Simulation summary

Compound	Space group	Case	Functional	Remark	Result	observed
lone P ad-atom directly on TiN(100), with no layer in between	-	-	transition-state theory on rev-vdW-DF2 with r2SCAN+rVV10's prefactor	the same calculation in r2SCAN+rVV10 missed its lab check on barriers	rate per path of hopping in the easiest direction (25 °C) 6.9e-11 s⁻¹; rate per path of hopping in the easiest direction (100 °C) 2.7e-06 s⁻¹; rate per path of hopping in the easiest direction (250 °C) 0.47 s⁻¹; rate per path of hopping in the easiest direction (400 °C) 380 s⁻¹	-
α-cristobalite SiO2(101) with 4.9 single silanols per nm²	-	reaction O-Mo(NtBu)2(NMe2)* + H2O → O-Mo(NtBu)2(OH)* + HNMe2 (co-reactant's ligand exchange; following O-H* + Mo(NtBu)2(NMe2)2 → O-Mo(NtBu)2(NMe2)* + HNMe2; the grafted Mo is bonded to one O of the surface), 1.63 nm² cell	ωB97M-V//r2SCAN+rVV10	not checked against measurements	adsorption energy before reaction (negative if bound) -0.66 eV; reaction energy (from the separated reactants to the separated products) 0.02 eV; reaction energy (from the separated reactants to the separated products, at the best site found) -0.05 eV; reaction energy (from the separated reactants to the adsorbed products, before desorption) -0.83 eV; desorption energy of the gaseous product 0.85 eV	-
gas-phase ligand exchange WH2Cp2 + Zn(C2H5)2 → WH(C2H5)Cp2 + ZnH(C2H5)	-	-	PW6B95-D3(BJ)//ωB97X-D3(BJ)	not checked against measurements	reaction enthalpy at 298 K 41.1 kJ/mol	-
AlH2F adsorbed on Al/Ni-terminated NiAl(110)	-	-	optB88-vdW//rev-vdW-DF2	the same calculation in rev-vdW-DF2 missed its lab check	adsorption energy (negative if bound) -1.93 eV; formation energy (against Al(s), HF(g) and H2(g)) -2.60 eV	-
gas-phase electron-impact dissociative ionization ZnFI + e⁻ → I⁺ + ZnF + 2e⁻	-	-	B2GP-PLYP-D3(BJ)//ωB97X-D3(BJ)	not checked against measurements	thermochemical threshold energy at 0 K 13.48 eV	-
amorphous In-Ga-Zn oxide (In:Ga:Zn = 2:1:1)	-	In atom (bonded to 5 O; 3.97 Å from the defect) at an O vacancy holding two H (charge +2; as one H on metal and a hydroxyl; the missing O was bonded to 2 Ga and 1 Zn; nearest metals Ga at 1.8 Å, Ga at 1.9 Å, Zn at 2.1 Å, Ga at 2.5 Å and Ga at 3.7 Å)	r²SCAN	such values missed their lab check, which had only other elements; a learned potential made the glass	quadrupole coupling C_Q of ¹¹⁵In 238 MHz; field-gradient asymmetry η 0.43	-
amorphous In-Ga-Zn oxide (In:Ga:Zn = 1:1:2)	-	O atom (bonded to 1 In and 3 Zn; to 1 In and 2 Zn without the defect; 2.60 Å from the defect) at interstitial H (charge -1; as H on metal; nearest metals Zn at 1.7 Å, In at 1.9 Å, Zn at 2.3 Å, Zn at 2.9 Å and Ga at 3.1 Å)	LAK on r2SCAN geometries	such values missed their lab check; a learned potential made the glass; usually not the lowest form at this charge; includes a lasting rearrangement of the glass	quadrupole coupling C_Q of ¹⁷O 1.50 MHz	-
gaseous TiF(NH3)	-	name: amminefluorotitanium	ωB97M-V//ωB97X-D3(BJ)	-	Ti 4s share of the extra electron's orbital in the relaxed anion 46 %; H 1s share of the extra electron's orbital in the relaxed anion 8 %; Ti 3d share of the extra electron's orbital in the relaxed anion 8 %; N 2s share of the extra electron's orbital in the relaxed anion 5 %; share of the extra electron's orbital in the relaxed anion that lies outside the free atoms' occupied shells 33 %; root-mean-square radius of the extra electron's orbital in the relaxed anion 3.4 Å	-
Ga-Gd co-doped wurtzite AlN with 8.33% Ga and 8.33% Gd on the cation sites	-	fully relaxed, single Al$_{40}$Ga$_{4}$Gd$_{4}$N$_{48}$ SQS	r²SCAN	the same calculation in HSE06 missed its lab check; 4f levels left out	calculated band gap (counting any defect levels) 3.77 eV	-
a-C:H with 36 at.% H (modeled as C$_{96}$H$_{54}$)	-	reaction C=C + H2O → C(OH)-CH of one molecule with one C=C bond, minimum encountered when sampling such bonds	rev-vdW-DF2 on r2SCAN+rVV10 geometries	the same calculation in r2SCAN+rVV10 missed its lab check on reaction energies; the glass is a bond-switching model	reaction energy (from the free gas and the empty glass, negative if favourable) -0.76 eV	-
gaseous Zr(OMe)3(SMe)	-	name: (methanethiolato)trimethoxozirconium	PBE0-D3(BJ)//ωB97X-D3(BJ)	not checked against measurements	vertical ionization energy 8.23 eV; adiabatic ionization energy 7.80 eV	-
Mo	Im-3m	(523) surface, unreconstructed, vicinal to (211)	RPBE on rescaled PBEsol geometries	not checked against measurements	work function 3.97 eV	Mo (Im-3m): work function = 4.6 eV (approximate value)
reaction Rh(CH2CHCH2)(CO)2(g) + 2 N2O(g) → Rh(s) + CO2(g) + C2H2(g) + 2 CO(g) + 3/2 H2(g) + 2 N2(g)	-	-	r2SCAN+rVV10//rev-vdW-DF2	this method missed its lab check, putting depositions too far uphill	electronic reaction energy -1.03 eV; reaction free energy with each gas at 1 bar (200 °C) -4.47 eV; reaction free energy with each gas at 1 bar (300 °C) -5.08 eV; reaction free energy with each gas at 1 bar (400 °C) -5.69 eV	-
β-Si3N4	P63/m	Sn on Si's site, net spin 1 μB at charge -1 and 0 μB at charge -2	HSE06	one charge is never the lowest (negative U); it has rearranged away from the named sites; one vibration describes it poorly; such barriers missed their lab check, and real ones can be far lower	classical capture barrier from the configuration-coordinate curves (electron capture at charge -1) 0.07 eV	-
Al$_{2}$Cu	I4/mcm	(211) surface plane, outer planes as cut: Cu/Al/Al/Al at depths of 0.0/0.2/0.5/0.7 Å, axes: 6.0 × 6.0 × 4.9 Å	RPBE//rev-vdW-DF2	not checked against measurements	surface energy 1.01 J/m²	-
alpha-Al$_{2}$O$_{3}$	R$\bar{3}$c	complex of a missing aluminum atom and carbon on the aluminum site (V$_\text{Al}$–C$_\text{Al}$), charge -1, spin 1/2, about C1 symmetry, nucleus: Al with 6 O at 1.89 to 1.95 Å, part of the defect, 5.84 Å from the atom with the most spin	HSE06	the isotropic part lacks core polarization	principal ²⁷Al hyperfine value (smallest in size) -0.09 MHz; principal ²⁷Al hyperfine value (middle in size) -0.11 MHz; principal ²⁷Al hyperfine value (largest in size) 0.20 MHz	-
thermal ALD of iridium on the Ir(111) surface with (methylcyclopentadienyl)(1,5-cyclooctadiene)iridium(I), HI and H$_{2}$ dosed in that order	-	doses: 10 Pa for 2 s then 100 Pa for 10 s then 100 Pa for 10 s, with 5 s purges, cod: 1,5-cyclooctadiene	a mean-field microkinetic model on rev-vdW-DF2 (worse than guessing on published processes)	this model missed its lab check; the model has no sink for the precursor's carbon, so any that stays limits growth; no growth of Ir, with solid C favoured; that may be false, as this functional puts deposition too far uphill; not yet steady	net Ir growth per cycle (300 °C) 0.00 atoms/nm²	-
the aqueous cleavage of the Si-Si bond of SiH2(SiH3)-SiH3 (a cluster model of silicon) by HF2⁻ with NH4⁺	-	3 further explicit waters, etchant at 1 mol/L, its parts already together, associative path	ωB97M-V/C-PCM//B3LYP-D4	this method missed its lab check	Gibbs energy barrier at 25 °C (largest rise from the reactants or any minimum reached first) 105.1 kJ/mol; log10 of the Eyring rate per bond in s⁻¹ (25 °C, 1 mol/L of preassociated etchant) -5.6	-
manganese-doped tetragonal Hf$_{0.5}$Zr$_{0.5}$O$_{2}$ (space group P42/nmc) with Mn on 3.12% of its cation sites and compensating vacancies on 1.56% of its O sites	-	fully relaxed, single Zr$_{16}$Hf$_{15}$MnO$_{63}$ SQS	r²SCAN	the same calculation in r2SCAN+rVV10 missed its lab check	mean static permittivity (at fixed strain) 68.8; lowest principal static permittivity (at fixed strain) 19.1; middle principal static permittivity (at fixed strain) 88.9; highest principal static permittivity (at fixed strain) 98.5	-
interstitial H in amorphous In-Zn oxide (In:Zn = 1:1)	-	162-atom sample no. 2, Fermi level at the conduction band minimum, against ½H2	r²SCAN	a learned potential made the glass; not checked against measurements; the trap may ionise in a larger cell; includes a lasting rearrangement of the glass	formation energy at the most stable site (charge -1, as a hydroxyl beside two trapped electrons) 0.17 eV	-
AlN	-	complex of a nitrogen self-interstitial and silicon on the aluminum site (N$_\text{i}$–Si$_\text{Al}$), most stable geometry for each charge state	r²SCAN	not checked against measurements	lowest principal value of the elastic dipole (positive if it expands the crystal) (charge 0) 3.7 eV; middle principal value of the elastic dipole (positive if it expands the crystal) (charge 0) 4.1 eV; highest principal value of the elastic dipole (positive if it expands the crystal) (charge 0) 20.7 eV	-
reaction of adsorbed TiBr$_{2}$ with adsorbed H to form adsorbed TiBr and adsorbed HBr on the Si-terminated (111) surface of TiSi$_{2}$ in the C54 structure	-	-	optB88-vdW//rev-vdW-DF2	this method puts whole depositions too far uphill	reaction energy (each species adsorbed separately) 1.34 eV	-
the first transition state in the aqueous cleavage of the Si-Si bond of SiH(OH)-Si on an edge of a ten-atom cage cut from silicon and capped with H, as on a (100) face (a cluster model of silicon) by HF2⁻	-	3 further explicit waters, etchant at 1 mol/L, associative path; at this point: Si-F forms and 2 H transfers	ωB97M-V/SMD//B3LYP-D4	-	Si-Si Wiberg bond order (bond to the leaving group) 0.94; intrinsic atomic orbital charge on the central Si 0.79 e; intrinsic atomic orbital charge on the leaving Si 0.02 e; Si-F Wiberg bond order (forming bond) 0.19	-
O$_{2}$_ads on ruthenium (0001)	-	-	rev-vdW-DF2	some starts fell apart, so it may be short-lived	zero-point energy change on adsorption 0.03 eV; net Bader charge on the adsorbate -0.70 e; work function change on adsorption (one adsorbate per 1.02 nm²) 0.48 eV; highest harmonic wavenumber of the adsorbate 1015 cm-1	-
ZnO	-	iron on the zinc site (Fe$_\text{Zn}$), most stable geometry for each charge state	HSE06	a charge isn't stable at this strain; not checked against measurements	change in formation energy at a hydrostatic volume change of +1.5% (charge 0) -18 meV; change in formation energy at +2% biaxial strain in the (001) plane (charge 0) -43 meV	-
gaseous Rh(CO)(N2)⁺	-	triplet, cation of: carbonyl(dinitrogen)rhodium	ωB97X-D3(BJ)	-	zero-point energy 0.426 eV; lowest harmonic wavenumber 76 cm-1; highest harmonic wavenumber 2505 cm-1	-
gaseous Co(CO)2(NO)(OH2)	-	name: aquadicarbonyl(nitrosyl)cobalt	ωB97M-V//ωB97X-D3(BJ)	spin-contaminated	Co 3d share of the orbital emptied by vertical ionization 88 %; O 2p share of the orbital emptied by vertical ionization 5 %; root-mean-square radius of the orbital emptied by vertical ionization 1.0 Å	-
Al(OH)$_{2}$(H$_{2}$O)–OAl(OH)$_{2}$(H$_{2}$O) + H$_{3}$O⁺(aq) (Al–O acid hydrolysis, Al$_{2}$O$_{3}$ cluster model)	-	3 additional explicit water molecules, 1 M etchant, hydrolysis	r2SCAN-D4/SMD//B3LYP-D4	this method missed its lab check; includes the metal's uptake of water; the metal may hold too few waters; forms with a further bridge, which can be much lower, were left out	Gibbs energy of the reactant complex relative to the separated reactants (25 °C) -48.8 kJ/mol; Gibbs energy of the transition state relative to the separated reactants (Al-O breaks, 25 °C) -1.0 kJ/mol; Gibbs energy of the product complex relative to the separated reactants (25 °C) -19.0 kJ/mol	-
amorphous HfSiO$_{4}$ network	-	one N2 molecule, diffusion bottleneck in a single cell, its center 1.55 Å from the closest atom of the guest-free glass, closest contact d(N–O) = 2.42 Å	rev-vdW-DF2 on r2SCAN+rVV10 geometries	not checked against measurements; a learned potential made the glass; bonds of the glass change; what the saddle joins is unconfirmed; the top is approximate, as no saddle converged	barrier to permeation (highest point of the easiest path through the glass, relative to the free gas) 1.97 eV; barrier to diffusion (highest point of the easiest path through the glass, relative to the lowest site) 1.89 eV	-
gallium-doped ZrO$_{2}$ in the polar Pca2_1 phase, Ga on 6.25% of cation sites with compensating V_O on 1.56% of O sites	-	(001) film, +2% biaxial strain, one Zr$_{30}$Ga$_{2}$O$_{63}$ SQS	r2SCAN+rVV10	not checked against measurements	calculated band gap (counting any defect levels) 3.92 eV	-
the gas-phase protolysis Ti(N(CH3)2)4 + NH3 → Ti(N(CH3)2)3(NH2) + HN(CH3)2	-	-	PW6B95-D3(BJ)//ωB97X-D3(BJ)	the same calculation in ωB97M-V missed its lab check on transition metals' reaction enthalpies	reaction enthalpy at 298 K 13.2 kJ/mol	-
SiC	P6$_{3}$mc	Si-site In at the Si-core 30° partial (Shockley type, basal plane), 4H polytype, Burgers vector 1/3⟨1-100⟩, line along ⟨11-20⟩, glide plane (0001), core structure: glide set, with its core atoms paired along the line, one defect per 12.3 Å of line	HSE06 on r2SCAN geometries	the same calculation in r2SCAN missed its lab check in Si	binding energy to the dislocation (positive if they attract, Fermi level 0.72 eV above the valence band) 1.80 eV; binding energy to the dislocation (positive if they attract, Fermi level 2.96 eV above the valence band) 0.74 eV	-